Computed values

| Crystal | Space group | System | Method | Remark | Result |
|---|---|---|---|---|---|
| Nb2C | P-3m1 | dilute La solute | DFT-r2SCAN | - | heat of solution of La on Nb's site 3.29 eV; heat of solution of La on Nb's site at saturation 3.29 eV; change of volume by one atom of La on Nb's site 8.5 Å³; binding energy of La on Nb's site with a vacancy 1.29 eV |
| ZrTiAs | I4/mmm | - | DFT-r2SCAN | - | density 6.69 g/cm³; energy above competing phases -86 meV/atom; cohesive energy 5.50 eV/atom; states at Fermi level 0.46 per eV per atom |
| Ca16HfGe15O48 | P-1 | - | r2SCANh | - | computed band gap 4.01 eV |
| Zn2VN3 | Cmc21 | - | r2SCAN+rVV10 | - | density 5.45 g/cm³; energy above competing phases -113 meV/atom; cohesive energy 4.42 eV/atom |
| Fe3Ni12Ge | P4/mmm | (112) surface | DFT-r2SCAN | - | work function 4.53 eV |
| Rh2ZnGa | P4/mmm | (110) surface | DFT-r2SCAN | - | work function 4.74 eV |
| Cd2GeSiP4 | I-4 | H interstitial (H_i) | the study of a defect (r2SCAN, against HSE06's band edges) | - | defect's formation energy in mid-gap, under the growth that favours it 1.56 eV |
| Li2MgSiSe4 | Pmn21 | - | G0W0@r2SCAN | - | computed band gap by G0W0 4.44 eV |
| Mg2MnPd6 | P42/mnm | - | DFT-r2SCAN | - | formation energy -0.52 eV per atom |
| La4Sb2Te | I-42d | - | r2SCAN+rVV10 | 41% if the elements aren't told apart | share of the equilibrium shape on its main form of face 18 % |
| Na3NbO4 | C2/m | - | r2SCAN+rVV10 | - | bulk modulus 79 GPa |
| SmSbO4 | P21/c | - | DFT-r2SCAN | 4f moments left out | magnetic moment 0.00 μB per atom |
| Y4Ag3In | R-3m | neutral vacant Y site (Va_Y), Y-rich growth conditions | DFT-r2SCAN | - | formation energy 1.68 eV |
| AgCuGeSe3 | Cc | (010) surface | RPBE | - | adsorption energy of H by RPBE 0.10 eV |
| CaAcIn | P63/mmc | - | DFT-PBEsol | - | formation energy -0.41 eV per atom |
| AgIn2AsTe2 | I-4m2 | (001) surface | HSE06, as a correction to r2SCAN+rVV10 | - | ionisation energy by HSE06 5.07 eV; electron affinity by HSE06 4.55 eV |
| Sr3Bi2Te2S4 | R-3m | - | vdW-DF-cx | - | magnetic moment 0.00 μB per atom |
| PrIr2Zn4 | P42/mnm | (110) surface | DFT-r2SCAN | - | work function 4.25 eV |
| Ga2Al4O9 | P-3c1 | - | DFT-HSE06 | - | formation energy -2.74 eV per atom |
| AuAlS2 | P63/mmc | - | DFT-HSE06 | - | computed least direct gap 2.69 eV |
| Mg2ZnS3 | Cc | - | DFT-r2SCAN | - | magnetic moment 0.00 μB per atom |
| GeSeS | P21/c | - | DFT-HSE06 | - | computed least direct gap 3.06 eV; computed band gap with spin-orbit coupling 2.82 eV |
| Gd2Co2Al | Immm | - | DFT-r2SCAN | - | energy of the cheapest swap of two unlike atoms 0.26 eV |
| V2WO8 | Cm | - | DFT-HSE06 | - | computed least direct gap 3.01 eV; computed band gap with spin-orbit coupling 2.67 eV |